{"compound": "Si", "system": "Ru_Si defect, neutral", "method": "HSE06 (partly with r2SCAN force constants) + T-matrix and Boltzmann transport", "remark": "the same calculation in r2SCAN missed its lab check; from a small supercell, whose images affect the defect strongly", "concentration of defects at which the phonon thermal conductivity at 300 K falls by 10% [cm⁻³]": 4e+18, "concentration of defects at which the phonon thermal conductivity at 300 K falls by 50% [cm⁻³]": 8.7e+19}
{"compound": "ZnInGaO4", "space_group": "R3m", "system": "Mg on Ga's site, ordered model, charge -1, no free-carrier scattering, averaged over directions", "method": "HSE06 (partly with r2SCAN force constants) + T-matrix and Boltzmann transport", "remark": "the same calculation in r2SCAN missed its lab check on dopants that give free carriers; the defect's scattering is probably a little low; the real, disordered material conducts heat much less well", "concentration of defects at which the phonon thermal conductivity at 300 K falls by 10% [cm⁻³]": 2.9e+20}
{"compound": "alpha-Al2O3", "system": "Y_Al defect, neutral, averaged over directions", "method": "PBEsol (partly with r2SCAN force constants) + T-matrix and Boltzmann transport", "remark": "the same calculation in r2SCAN missed its lab check", "concentration of defects at which the phonon thermal conductivity at 300 K falls by 10% [cm⁻³]": 2e+19, "concentration of defects at which the phonon thermal conductivity at 300 K falls by 50% [cm⁻³]": 3.8e+20}
{"compound": "zinc-blende silicon carbide", "system": "C-site Mn, charge state +1, 2 unpaired electrons, off-site Mn resembling a vacancy-interstitial pair, free-carrier scattering neglected", "method": "HSE06 (partly with r2SCAN force constants) + T-matrix and Boltzmann transport", "remark": "the same calculation in r2SCAN missed its lab check on dopants that give free carriers; the defect's scattering is probably a little low; leaves out scattering by the defect's spin or reorientation; may not be converged in the phonon mesh; from a small supercell, whose images affect the defect strongly", "concentration of defects at which the phonon thermal conductivity at 300 K falls by 10% [cm⁻³]": 1.7e+18, "concentration of defects at which the phonon thermal conductivity at 300 K falls by 50% [cm⁻³]": 3.4e+19}
{"compound": "zinc-blende InP", "space_group": "F-43m", "system": "As on In's site, neutral", "method": "PBEsol (partly with r2SCAN force constants) + T-matrix and Boltzmann transport", "remark": "the same calculation in r2SCAN missed its lab check; from a small supercell, whose images affect the defect strongly", "concentration of defects at which the phonon thermal conductivity at 300 K falls by 10% [cm⁻³]": 8.5e+17, "concentration of defects at which the phonon thermal conductivity at 300 K falls by 50% [cm⁻³]": 2.1e+19}
{"compound": "Ge", "system": "As_i defect, charge -1, no free-carrier scattering", "method": "r2SCAN + T-matrix and Boltzmann transport", "remark": "this method missed its lab check on dopants that give free carriers; rough, as an atom is too loosely held to be harmonic", "concentration of defects at which the phonon thermal conductivity at 300 K falls by 10% [cm⁻³]": 4.6e+18, "concentration of defects at which the phonon thermal conductivity at 300 K falls by 50% [cm⁻³]": 8.3e+19}
{"compound": "wurtzite AlN", "space_group": "P63mc", "system": "Ge on Al's site, charge -1, no free-carrier scattering, averaged over directions", "method": "HSE06 (partly with r2SCAN force constants) + T-matrix and Boltzmann transport", "remark": "the same calculation in r2SCAN missed its lab check on dopants that give free carriers; the defect's scattering is probably a little low", "concentration of defects at which the phonon thermal conductivity at 300 K falls by 10% [cm⁻³]": 2e+18, "concentration of defects at which the phonon thermal conductivity at 300 K falls by 50% [cm⁻³]": 3.4e+19}
{"compound": "GaP", "system": "Mo_Ga defect, charge -1, no free-carrier scattering", "method": "HSE06 (partly with r2SCAN force constants) + T-matrix and Boltzmann transport", "remark": "the same calculation in r2SCAN missed its lab check on dopants that give free carriers; the defect's scattering is probably a little low; from a small supercell, whose images affect the defect strongly", "concentration of defects at which the phonon thermal conductivity at 300 K falls by 10% [cm⁻³]": 2.8e+19, "concentration of defects at which the phonon thermal conductivity at 300 K falls by 50% [cm⁻³]": 4.1e+20}
{"compound": "InAs", "system": "S_As defect, charge +1, no free-carrier scattering", "method": "HSE06 (partly with r2SCAN force constants) + T-matrix and Boltzmann transport", "remark": "the same calculation in r2SCAN missed its lab check on dopants that give free carriers; the defect's scattering is probably a little low", "concentration of defects at which the phonon thermal conductivity at 300 K falls by 10% [cm⁻³]": 5.7e+19, "concentration of defects at which the phonon thermal conductivity at 300 K falls by 50% [cm⁻³]": 9.9e+20}
{"compound": "MgO", "space_group": "Fm-3m", "system": "Nb on Mg's site, charge +3, no free-carrier scattering", "method": "r2SCAN + T-matrix and Boltzmann transport", "remark": "this method missed its lab check on dopants that give free carriers; the defect's scattering is probably a little low", "concentration of defects at which the phonon thermal conductivity at 300 K falls by 10% [cm⁻³]": 2e+19, "concentration of defects at which the phonon thermal conductivity at 300 K falls by 50% [cm⁻³]": 3e+20}
{"compound": "zinc-blende Ge0.5Si0.5", "system": "H_i defect, ordered model, charge +1, no free-carrier scattering", "method": "HSE06 (partly with r2SCAN force constants) + T-matrix and Boltzmann transport", "remark": "the same calculation in r2SCAN missed its lab check on dopants that give free carriers; the real, disordered material conducts heat much less well; rough, as an atom is too loosely held to be harmonic", "concentration of defects at which the phonon thermal conductivity at 300 K falls by 10% [cm⁻³]": 1.1e+19, "concentration of defects at which the phonon thermal conductivity at 300 K falls by 50% [cm⁻³]": 2.7e+20}
{"compound": "monoclinic HfO2", "space_group": "P21/c", "system": "Be on Hf's site, charge -2, Be relaxed off the site, like an interstitial beside a vacancy, no free-carrier scattering, averaged over directions", "method": "PBEsol (partly with r2SCAN force constants) + T-matrix and Boltzmann transport", "remark": "the same calculation in r2SCAN missed its lab check on dopants that give free carriers; the defect's scattering is probably a little low; the host's anharmonic force constants fit less well than usual", "concentration of defects at which the phonon thermal conductivity at 300 K falls by 10% [cm⁻³]": 2.9e+19, "concentration of defects at which the phonon thermal conductivity at 300 K falls by 50% [cm⁻³]": 4e+20}
{"compound": "GaN", "system": "Pb_Ga defect, charge +1, no free-carrier scattering, averaged over directions", "method": "PBEsol (partly with r2SCAN force constants) + T-matrix and Boltzmann transport", "remark": "the same calculation in r2SCAN missed its lab check on dopants that give free carriers; the defect's scattering is probably a little low; from a small supercell, whose images affect the defect strongly", "concentration of defects at which the phonon thermal conductivity at 300 K falls by 10% [cm⁻³]": 3.4e+18, "concentration of defects at which the phonon thermal conductivity at 300 K falls by 50% [cm⁻³]": 6.4e+19}
{"compound": "AlAs", "system": "La_Al defect, neutral", "method": "r2SCAN + T-matrix and Boltzmann transport", "remark": "this method missed its lab check", "concentration of defects at which the phonon thermal conductivity at 300 K falls by 10% [cm⁻³]": 1.7e+18, "concentration of defects at which the phonon thermal conductivity at 300 K falls by 50% [cm⁻³]": 2.5e+19}
{"compound": "wurtzite ZnO", "space_group": "P63mc", "system": "Se on O's site, neutral, averaged over directions", "method": "r2SCAN + T-matrix and Boltzmann transport", "remark": "this method missed its lab check", "concentration of defects at which the phonon thermal conductivity at 300 K falls by 10% [cm⁻³]": 1.3e+19, "concentration of defects at which the phonon thermal conductivity at 300 K falls by 50% [cm⁻³]": 2.6e+20}
{"compound": "diamond (C)", "system": "Sb_C defect, neutral, 1 unpaired electron", "method": "r2SCAN + T-matrix and Boltzmann transport", "remark": "this method missed its lab check; leaves out scattering by the defect's spin or reorientation; rough, as its electronic state depends on the k-points; the force constants are rough; sensitive to a small gap between the defect's levels", "concentration of defects at which the phonon thermal conductivity at 300 K falls by 10% [cm⁻³]": 9.2e+17, "concentration of defects at which the phonon thermal conductivity at 300 K falls by 50% [cm⁻³]": 1.4e+19}